Calculated properties

With HSE06, we obtain for a Mo substitutional on Al in α-Al2O3 (charge 0, spin 3/2, about C3 symmetry, nucleus: Al with 6 O at 1.84 to 1.97 Å, 2.84 Å from the atom with the most spin, mean of 3 alike) (remark: the isotropic part lacks core polarization) a smallest-magnitude principal component of A(²⁷Al) of 2.20 MHz, a ²⁷Al principal hyperfine constant Aii (middle in magnitude) of 2.30 MHz and a ²⁷Al principal hyperfine constant Aii (largest in magnitude) of 4.39 MHz.
Calculations on the complex formed by a Si substitutional on Al and a Hf substitutional on Al in 2H-AlN (charge -1, spin 1/2, about Cs symmetry, nucleus: Al with 4 N at 1.88 to 1.90 Å, 5.5 Å from the atom with the most spin, mean of 2 alike) with HSE06 (remark: the isotropic part lacks core polarization) yield a smallest-magnitude principal component of A(²⁷Al) of 5.99 MHz, a ²⁷Al principal hyperfine constant Aii (middle in magnitude) of 6.30 MHz and a ²⁷Al principal hyperfine constant Aii (largest in magnitude) of 7.44 MHz.